DFT results

Compound & Space group & Case & Functional & Remark & ¹⁷⁷Hf Fermi contact hyperfine interaction [MHz] & ¹⁷⁷Hf anisotropic hyperfine parameter b (A∥ = a + 2b) [MHz] \\
\hline
m-HfO$_{2}$ & - & nitrogen interstitial defect paired with a substitutional zirconium impurity at the hafnium site, charge 0, spin 1/2, about C1 symmetry, nucleus: Hf with 7 O at 2.09 to 2.29 Å and 1 N at 2.18 Å, 2.18 Å from the atom with the most spin & PBEsol on HSE06 geometries & this charge is never the stable one; the isotropic part lacks core polarization & -8.51 & 0.83 \\
ordered Hf$_{0.5}$Zr$_{0.5}$O$_{2}$ & No. 7 & oxygen monovacancy paired with a substitutional silicon impurity at the hafnium site, polar orthorhombic phase, Hf and Zr in alternate (001) planes, charge +1, spin 1/2, on the O site with 2 Hf and 2 Zr at a mean 2.19 Å, about C1 symmetry, nucleus: Hf with 7 O at 2.07 to 2.26 Å, 3.77 Å from the atom with the most spin & DD-PBE0 on HSE06 geometries & hardly checked against measurements for such a metal; this charge is never the stable one; the isotropic part lacks core polarization & 12.2 & 0.52 \\